Computed values

crystal	symmetry	system	functional	remark	result
GaAuS2	Cc, #9	Al substitutional on Ga, 1 of 8 replaced	B3LYP	-	theoretical max. energy gap near EF 2.759 eV; theoretical electronic gap between occupied and empty levels 2.759 eV
Ba2SiS4	Ama2	-	HSE06	-	theoretical max. energy gap near EF 4.098 eV; theoretical electronic gap between occupied and empty levels 4.098 eV
Cs3PoSe	P-6	As substituting for Po (site 2 of 2), 1 in 6	GGA-PBEsol	-	theoretical max. energy gap near EF 0.297 eV; theoretical electronic gap between occupied and empty levels 0.107 eV
monazite-type CaSeO4	-	neutral Li interstitial, 24-atom host supercell	HSE06	doubtful	theoretical max. energy gap near EF 2.410 eV
AgNCO	R-3, #148	In substitutional on Ag, 1 of 6 replaced	DSH	-	theoretical max. energy gap near EF 5.286 eV; theoretical electronic gap between occupied and empty levels 5.286 eV
CdZn7S6Se2	P3m1	neutral Cd-on-Zn antisite (site 6 of 7), 48-atom cell	r²SCANh	-	theoretical max. energy gap near EF 2.435 eV; theoretical electronic gap between occupied and empty levels 2.435 eV
CaWO4	I41/a	Zr substituting for Ca, 12.5% Zr	GGA-PBEsol	-	theoretical max. energy gap near EF 3.411 eV; theoretical electronic gap between occupied and empty levels 0.000 eV
AgZnGaS3	Cm	-	DD-PBE0	-	theoretical max. energy gap near EF 1.999 eV; theoretical electronic gap between occupied and empty levels 1.999 eV
SnAg2BeS4	I-4, #82	Ge substitutional on Sn, 1 of 4 replaced	HSE06	-	theoretical max. energy gap near EF 2.234 eV; theoretical electronic gap between occupied and empty levels 2.234 eV
K2NiBr5	I4mm	S substituting for Br (5-fold site), 1 in 20	HISS	-	theoretical max. energy gap near EF 1.369 eV; theoretical electronic gap between occupied and empty levels 1.101 eV; total spin magnetic moment of the cell 3 Bohr magnetons; largest atomic spin magnetic moment 1.278 Bohr magnetons
KBC4N4	I41/a	-	r²SCAN50	-	theoretical max. energy gap near EF 11.06 eV; theoretical electronic gap between occupied and empty levels 11.06 eV
AlB2N3	P63mc	-	TASK	-	theoretical max. energy gap near EF 5.182 eV; theoretical electronic gap between occupied and empty levels 5.182 eV